Calculated properties

MS1 predicts that Sc6Bi2SbTe3 (space group C2/m) has an electronic DOS in a window of about ±0.4 eV centered on the Fermi energy of 0.538 states/eV per atom.